Computed values

Crystal  Symmetry  Theory  Remark  Energy of mixing from Au3In and Ag3In in the I4/mmm structure [meV/atom]
InAuAg2  F222, orthorhombic  PBE  doubtful: it includes the strain energy of another functional's geometry  -43.12